| crystal | symmetry | system | method | remark | result |
|---|---|---|---|---|---|
| bare TiN(100) | - | reaction Mo(PhEt)2 → Mo(PhEt)* + PhEt* (Mo(PhEt)2 = bis(ethylbenzene)molybdenum) at a full inhibitor layer of butanethiol (bound by BuSH → C4H9S* + ½ H2; 5.6 per nm²), less one molecule per cell,, 1.78 nm² cell, gas at 10 Pa | transition-state theory on r2SCAN+rVV10 | not checked against measurements; a structure isn't fully relaxed; from a constrained structure, not a true saddle; its electronic state is in doubt; the final products' energy is unknown; the inhibitors move aside, over an unknown barrier; the reference layer relaxed to a lower form; with estimated vibrations | log10 of the site-normalised net rate (s⁻¹) at 150 °C, parallel reactions not considered -93.6; log10 of the site-normalised net rate (s⁻¹) at 250 °C, parallel reactions not considered -76.1; log10 of the site-normalised net rate (s⁻¹) at 350 °C, parallel reactions not considered -64.2 |
| gas-phase dissociation Rh(allyl)(CO)⁺ → Rh(allyl)⁺ + CO | - | - | ωB97M-V//ωB97X-D3(BJ) | not checked against measurements | dissociation energy D_0 1.38 eV |
| shorted metal-ferroelectric-metal structure of Pca2_1 HfO2(001) with Pt(111) as top and bottom electrodes | - | tFE = 8 cation layers, Pt (fcc) strained to the FE, abrupt interfaces, single domain, P referenced to Fm-3m fluorite | RPBE on r2SCAN+rVV10 geometries | the same calculation in HSE06 missed its lab check; the electrode is strained by up to 6.2%; an electrode reconstructed | electron Schottky barrier height with polarization pointing away from the interface 2.86 eV; n-type Schottky barrier with polarisation pointing towards the interface 3.11 eV; hole barrier Φh at the interface with negative bound polarization charge 1.72 eV; depth of the valence-band maximum below the electrode Fermi level (P toward the interface) 1.48 eV |
| reaction Ir(EtCp)(cod)* + O* → Ir(EtCp)* + cyclo[CH(O)CH2CH2CHCHCH2CH2CH]* on Ir(111) | - | cod: 1,5-cyclooctadiene | optB88-vdW//rev-vdW-DF2 | the same calculation in rev-vdW-DF2 missed its lab check; the path may rise further; only an estimate, as no saddle converged | Ea relative to separately adsorbed reactants 0.31 eV |
| P21/c Hf0.5Zr0.5O2 with 3.12% of the cations replaced by Mg, charge-balanced by O vacancies at 1.56% site concentration | - | lattice-matched to the polar phase's (111) plane under +2% biaxial strain, own minimum-energy orientation, cation disorder from a single Zr16Hf15MgO63 SQS | r²SCAN | not checked against measurements | energy relative to the polar orthorhombic Pca2_1 film -14.7 meV per formula unit |
| two-atom system of uncharged He and Al in free space | - | lowest-energy electronic solution found, vs. two non-interacting atoms | scalar-relativistic CCSD(T) | not checked against measurements | interatomic potential energy U(r) at r = 0.25 Å 429.9 eV; interatomic potential energy U(r) at r = 0.3 Å 301.9 eV; interatomic potential energy U(r) at r = 0.35 Å 224.7 eV; interatomic potential energy U(r) at r = 0.4 Å 174.2 eV; interatomic potential energy U(r) at r = 0.45 Å 137.0 eV; interatomic potential energy U(r) at r = 0.5 Å 107.9 eV |
| alpha-quartz SiO2 | P3221 | magnesium-on-silicon substitution paired with an arsenic-on-silicon substitution, charge 0, spin 1/2, about C1 symmetry, nucleus: O with 2 Si at 1.61 to 1.63 Å, 5.03 Å from the atom with the most spin | r2SCAN on HSE06 geometries | HSE06, which gave the structure, may spread the hole too far; in a test radical the isotropic part was over 25% off the all-electron value | isotropic ¹⁷O hyperfine constant A_iso -6.28 MHz; ¹⁷O dipolar hyperfine coupling T (A∥ = a_iso + 2T) -6.24 MHz |
| polar orthorhombic (Pca21) Hf0.5Zr0.5O2 with Er on 6.25% of the cation sites and compensating vacancies on 1.56% of the O sites | - | stress-free, one quasi-random Hf15Zr15Er2O63 cell, single domain, axis 1 the long one and 3 along the polarization as counted from fluorite | DFT-LDA | not checked against measurements | piezoelectric tensor component d33 -3.0 pm/V; piezoelectric tensor component d31 -0.1 pm/V; piezoelectric tensor component d32 -2.6 pm/V; piezoelectric tensor component d15 -1.2 pm/V; piezoelectric tensor component d24 8.5 pm/V; effective piezoelectric coefficient d33,f of a clamped film along c -3.96 pm/V |